optB88-vdW//r²SCAN+rVV10 gives the reaction O-H* + Hf(MeCp)2Me(OMe) → O-Hf(MeCp)2(OMe)* + CH4 (Hf(MeCp)2Me(OMe) = methoxo(methyl)bis(methylcyclopentadienyl)hafnium) at a full inhibitor layer of trimethoxy(propyl)silane (bound by Si(nPr)(OMe)3 + H* → SiC5H13O2* + CH4O; 2.8 per nm²), less one molecule per cell, on amorphous SiO2 with 4.1 OH per nm² (1.45 nm² cell) (remark: not checked against measurements; an unconfirmed saddle; one patch of a glass that a learned potential made; the slab has a lower form) an energy of the transition state with respect to the separated reactants of -0.06 eV, a surface reaction barrier starting from the adsorbed state of 1.14 eV and a TS energy on the inhibited surface relative to that on the uninhibited surface, each at its best site of 1.00 eV.